First-principles data

Task: estimate the r2SCAN result for intermetallic Mg2Au (#62).
Answer: density 7.16 g/cm³, energy above competing phases -9 meV/atom, cohesive energy 2.80 eV/atom and states at Fermi level 0.34 per eV per atom

Task: estimate the r2SCAN result for Mg3B2 (magnesium boride) (#194).
Answer: volume 14.5 Å³ per atom

Q: What does r²SCAN+rVV10 give for Na2ZnTiSe4 (sodium zinc titanium selenide) (#121) (non-spin-polarized)?
A: The volume is 22.7 Å³ per atom.

Task: estimate the r2SCAN result for cinnabar-type HgO (P3121).
Answer: hole mass in the heaviest direction 2.73 mₑ, least vertical distance from the holes' band to the next, near its edge 0.70 eV and electrons' least distance to the next band, among the states near their edge 1.65 eV